DFT results

r²SCAN predicts that gold-197 Mössbauer spectra of orthorhombic AuGeS [Amm2] has a Mössbauer quadrupole splitting of gold of 2.64 mm/s, a gold electric field gradient (Vzz) of 24.9 ×10²¹ V/m² and a gold electric field gradient (EFG) asymmetry parameter of 0.03.
r2SCAN+rVV10 gives gold-197 Mössbauer spectra of trigonal CsRb3Au6S5 [P31m] a Mössbauer quadrupole splitting of gold of -5.47 mm/s, a gold electric field gradient (Vzz) of -51.5 ×10²¹ V/m² and a gold electric field gradient (EFG) asymmetry parameter of 0.08.
r²SCAN predicts that gold-197 Mössbauer spectra of tetragonal ScRhAu2 [I4/mmm] has a Mössbauer quadrupole splitting of gold of 0.38 mm/s, a gold electric field gradient (Vzz) of 3.60 ×10²¹ V/m² and a gold electric field gradient (EFG) asymmetry parameter of 0.00.
r²SCAN gives gold-197 Mössbauer spectra of orthorhombic ordered Mg0.5Zn2.5Au [Immm] a Mössbauer quadrupole splitting of gold of 1.09 mm/s, a gold electric field gradient (Vzz) of 10.0 ×10²¹ V/m² and a gold electric field gradient (EFG) asymmetry parameter of 0.37.
r²SCAN predicts that iridium-193 Mössbauer spectra of tetragonal Ca2IrPd3Sn4 [P-4m2] has a Mössbauer quadrupole splitting of iridium of -0.56 mm/s, an iridium electric field gradient (Vzz) of -3.63 ×10²¹ V/m² and an iridium electric field gradient (EFG) asymmetry parameter of 0.00.
r²SCAN predicts that iridium-193 Mössbauer spectra of tetragonal Mg4IrPd3 [P4/mmm] has a Mössbauer quadrupole splitting of iridium of -0.12 mm/s.
r²SCAN predicts that the 193Ir Mössbauer spectrum of NiRhIrPd [P4mm] has a Mössbauer quadrupole splitting of iridium of 0.31 mm/s, an iridium electric field gradient (Vzz) of 2.02 ×10²¹ V/m² and an iridium electric field gradient (EFG) asymmetry parameter of 0.00.
r²SCAN predicts that gold-197 Mössbauer spectra of orthorhombic Y2Cu3Au [Imm2] has a Mössbauer quadrupole splitting of gold of -3.52 mm/s, a gold electric field gradient (Vzz) of -30.1 ×10²¹ V/m² and a gold electric field gradient (EFG) asymmetry parameter of 0.81.